formula	space group	system	method	remark	result
BeZn3Te4	R3m	-	HSE06 hybrid DFT	-	computed lowest direct bandgap 2.547 eV
PbAs2Te4	R-3m	-	r²SCAN+rVV10	-	computed lowest direct bandgap 0.698 eV
BeZn3S4	I-42m	-	HLE17	-	computed lowest direct bandgap 3.805 eV
Au2WS4	I-42m	with the lattice vectors of Ag2WS4	DD-r²SCANH	-	computed lowest direct bandgap 2.184 eV
Y2O2BrI	P4mm	+6.75% shear strain between [110] and [001]	N12-SX	-	computed lowest direct bandgap 4.867 eV
ZrSnO4	I-4m2	-	B3PW91	-	computed lowest direct bandgap 5.500 eV
ordered Ca2NCl0.5I0.5	R-3m	(11-20)-plane biaxial strain: -1.2%	HSE06 hybrid DFT	-	computed lowest direct bandgap 3.518 eV; total energy per atom referenced to zero strain 2.398 meV per atom; half-trace of the in-plane stress tensor (compression negative) -1.563 GPa
ScAl2CNO	R-3m	-	HISS	-	computed lowest direct bandgap 2.513 eV
Cs4TlI4Cl	I4	+1.6% axial strain along [100] at fixed cross-section	HSE06 hybrid DFT	-	computed lowest direct bandgap 4.713 eV; total energy per atom referenced to zero strain 0.829 meV per atom; σ_uniaxial (tensile > 0) 0.293 GPa
ordered In0.75Al0.25N	R3m	-	DFT (PBEsol)	doubtful: the gap is so narrow that the bands may be crossed or inverted	computed lowest direct bandgap 0.080 eV
Ge3N4 (germanium nitride)	I-43d	-	HSE06 hybrid DFT	-	computed lowest direct bandgap 3.514 eV
Zn6TiO8	Fm-3m	-	DSH	-	computed lowest direct bandgap 4.355 eV
Y2In2GaN5	R-3m	-	HISS	-	computed lowest direct bandgap 3.316 eV; hole conductivity effective mass (directional harmonic mean) 0.662 mₑ; Hill shear modulus 72.19 GPa; modulus of elasticity (Hill average) 193.6 GPa; elastic stiffness constant C11 351.5 GPa; elastic stiffness constant C12 161.2 GPa
Ca3Ga2As4	C2/c	-	HSE06 hybrid DFT	-	computed lowest direct bandgap 1.358 eV; hole conductivity effective mass (directional harmonic mean) 0.227 mₑ
Na2ScO6Cl	R-3	-	GW (G0W0 from HSE06)	-	computed lowest direct bandgap 4.418 eV
Mg2ZnAs2	P3m1	(0001)-plane biaxial strain: -1.5%	HSE06 hybrid DFT	-	computed lowest direct bandgap 1.689 eV